First-principles data

Q: What does WC give for AsBi₂Ga₂In in I4̄m2, No. 119 (remark: doubtful: it includes the strain energy of another functional's geometry)?
A: The ΔH_f is -0.01 eV/atom.